tetragonal Pd5InAs (space group P4/mmm), neutral vacancy on the indium sublattice (V_In), simulation box of 28 atoms by DFT (PBE) => mean outward shift of the defect site's first shell of neighbours -0.025 Å, largest shift of a host atom 0.050 Å
monoclinic yttrium tantalate (space group P21), neutral tantalum antisite on the yttrium site (Ta_Y), simulation box of 24 atoms by DFT (PBE) => mean outward shift of the defect site's first shell of neighbours -0.182 Å, largest shift of a host atom 0.278 Å
alpha-Ga4GeO8, neutral vacancy on the oxygen sublattice (V_O) (next to 2 Ga and 1 Ge), simulation box of 26 atoms by DFT (PBE) => mean outward shift of the defect site's first shell of neighbours -0.019 Å, largest shift of a host atom 0.196 Å
hexagonal TaSiC2 (space group P63mc), neutral vacancy on the carbon sublattice (V_C) (3-fold site), simulation box of 32 atoms by DFT (PBEsol) => mean outward shift of the defect site's first shell of neighbours -0.081 Å, largest shift of a host atom 0.306 Å
InGaAlSb3 (space group P1), neutral Ga-on-In antisite (site 1 of 2), 24-atom cell by r2SCAN meta-GGA => mean outward shift of the defect site's first shell of neighbours -0.118 Å, largest shift of a host atom 0.133 Å
ZrTa2C3 (space group P-3m1), neutral C vacancy (next to 3 Ta and 3 Zr), 24-atom cell by DFT (PBE) => mean outward shift of the defect site's first shell of neighbours 0.061 Å, largest shift of a host atom 0.078 Å
ScInN2 (space group R-3m), neutral N vacancy (next to 6 In), 32-atom cell by DFT (PBE) => mean outward shift of the defect site's first shell of neighbours 0.012 Å, largest shift of a host atom 0.019 Å
rhombohedral cesium calcium hydride (space group R-3m), neutral vacancy on the calcium sublattice (V_Ca), -1% biaxial strain in the (111) plane of the ordered structure, 45-atom supercell by DFT-LDA => mean outward shift of the defect site's first shell of neighbours 0.122 Å, largest shift of a host atom 0.166 Å
rhombohedral ScBi2FeO6 (space group R3), neutral vacancy on the oxygen sublattice (V_O) (site 1 of 2), simulation box of 30 atoms by DFT (PBEsol) (remark: not the ground state) => mean outward shift of the defect site's first shell of neighbours 0.042 Å, largest shift of a host atom 0.151 Å
monoclinic Si2GeO6 (space group C2), neutral germanium antisite on the silicon site (Ge_Si), simulation box of 36 atoms by DFT (PBE) => mean outward shift of the defect site's first shell of neighbours 0.120 Å, largest shift of a host atom 0.192 Å
monoclinic Ga2Al2GeO8 (space group Cm), neutral vacancy on the gallium sublattice (V_Ga) (4-fold site), simulation box of 26 atoms by DFT (PBEsol) => mean outward shift of the defect site's first shell of neighbours 0.052 Å, largest shift of a host atom 0.250 Å
TiNb2Al9 (space group C2/m), neutral Ti-on-Nb antisite, 24-atom cell by DFT-LDA => mean outward shift of the defect site's first shell of neighbours -0.013 Å, largest shift of a host atom 0.022 Å